Simulation summary

GGA-PBEsol predicts that the (11-20) surface plane of rhombohedral LaGaO3 (5.5-Å-thick slab) has a γ_surf of 0.98 J/m^2. PET-OMat-S (machine-learned potential) gives a neutral P vacancy in a sheet of NiPS3 (30-atom supercell, referenced to the pure elements) an E_f of 0.88 eV.